DFT results

Compound  Space group  Case  Method  Remark  Surface energy γ [J m-2]
niobium germanide (NbGe2)  P6_422  (0001) face, slab thickness = 13.5 Å  r2SCAN+SOC  doubtful: it includes the strain energy of another functional's geometry  1.87
CGe2Si5  Cm  (010) face, slab thickness = 3.7 Å  r2SCAN+D3(BJ)+SOC  doubtful: it includes the strain energy of another functional's geometry  1.10
KGdS2  R-3m  (11-20) surface, 8.1 Å film  HSE06  doubtful: it includes the strain energy of another functional's geometry  0.69
MgYTl  P-62m  (10-10) surface, 12.9 Å film  vdW-DF-C09  doubtful: it includes the strain energy of another functional's geometry  1.47
indium aluminum antimonide (In2AlSb3)  Cmc2_1  (100) face, slab thickness = 8.9 Å  r2SCAN  doubtful: it includes the strain energy of another functional's geometry  0.36
Cu8Ge  I4/mmm  (100) surface, 11.4 Å film  vdW-DF3-opt1  doubtful: it includes the strain energy of another functional's geometry  1.75
cesium lithium magnesium sulfide (CsLiMgS2)  I-4m2  (100) face, slab thickness = 8.3 Å  PBEsol  -  0.49
aluminum selenide (Al2Se3)  Imm2  (110) face, slab thickness = 18.1 Å  PBEsol  -  0.45
LaO4Sb  I4_1/a  (001) face, slab thickness = 11.6 Å  PBEsol  -  0.82
thallium copper zirconium sulfide (Tl2Cu2ZrS4)  C2/m  (010) face, slab thickness = 3.7 Å  PET-MAD-S 1.6 (machine-learned potential)  -  0.36
ClCuI  P-1  (010) face, slab thickness = 11.7 Å  HSE06  doubtful: it includes the strain energy of another functional's geometry  0.33
Ca-Pd-Al compound Ca2PdAl3  P6_3/mmc  (10-10) face, slab thickness = 14.5 Å  r2SCAN+SOC  doubtful: it includes the strain energy of another functional's geometry  0.87
CN2VW2  P-6m2  (11-20) face, slab thickness = 4.3 Å  optB88-vdW  doubtful: it includes the strain energy of another functional's geometry  3.58
Yb-Pb compound YbPb3  Pm-3m  (111) face, slab thickness = 11.1 Å  r2SCAN  -  0.47
La-Y-In compound La4YIn5  P4/mmm  (101) face, slab thickness = 11.2 Å  PET-OMat-S (machine-learned potential)  -  0.87
Rh7Pt2  P-31m  (0001) surface, 6.6 Å film  PET-MAD-S 1.6 (machine-learned potential)  -  2.44
nickel silicide (Ni2Si)  Fm-3m  (111) face, slab thickness = 15.2 Å  HSE06  doubtful: it includes the strain energy of another functional's geometry  1.26
Ba2O6SbTb  Fm-3m  (110) face, slab thickness = 6.0 Å  PBEsol+SOC  -  1.38
Ti8Si  I4/mmm  (100) surface, 17.2 Å film  N12  doubtful: it includes the strain energy of another functional's geometry  2.24
sodium thallium iodide (Na4TlI5)  Immm  (010) face, slab thickness = 6.6 Å  MS-B86bl  doubtful: it includes the strain energy of another functional's geometry  0.02
iron silicide (FeSi)  Pm-3m  (110) face, slab thickness = 9.7 Å  MACE-MPA-0 (machine-learned potential)  -  1.73
titanium vanadium oxide (TiVO4)  Pmma  (001) face, slab thickness = 9.4 Å  HSE06  doubtful: it includes the strain energy of another functional's geometry  1.59
Li-Nb-Ir-Al compound LiNbIrAl  F-43m  (110) face, slab thickness = 4.3 Å  r2SCAN+SOC  -  2.19
F4Fr5H  I4/m  (001) face, slab thickness = 9.2 Å  r2SCAN  -  0.13
magnesium gallium nitride (Mg6Ga2N)  Fm-3m  (111) face, slab thickness = 19.8 Å  r2SCAN  -  0.76
HgSeTeZn  P3m1  (11-20) face, slab thickness = 10.7 Å  r2SCAN+D4+SOC  doubtful: it includes the strain energy of another functional's geometry  0.22
Y-Ir-Ga compound YIrGa  Pnma  (001) face, slab thickness = 3.8 Å  SCAN+rVV10  doubtful: it includes the strain energy of another functional's geometry  1.53
Cd2MgS2Te  P3m1  (11-20) face, slab thickness = 8.5 Å  r2SCAN  -  0.33
Cu-Zn-Ga compound Cu7Zn2Ga2  Imm2  (010) face, slab thickness = 10.8 Å  LDA  doubtful: it includes the strain energy of another functional's geometry  1.89
Ag-In compound AgIn  P6/mmm  (10-10) face, slab thickness = 18.1 Å  r2SCAN  -  0.56
Au2Ag3  C2/m  (001) surface, 13.6 Å film  PBEsol  -  1.22
Ba4AgGe  C2/c  (001) surface, 12.3 Å film  PBEsol  -  0.45